[DD-PBE0 on HSE06 geometries] BN [F-43m], Be on B's site next to Be on B's site, charge -1, spin 1/2, about C2v symmetry, nucleus: N with 4 B at 1.55 to 1.57 Å, 2.47 Å from the atom with the most spin, mean of 4 alike: isotropic hyperfine parameter A_iso of ¹⁴N = 2.02 MHz, dipolar hyperfine coupling T of ¹⁴N (A∥ = A_iso + 2T) = 1.94 MHz, CQ(¹⁴N) = 0.26 MHz, site spin magnetisation (Voronoi-cell integration) = 0.029 electrons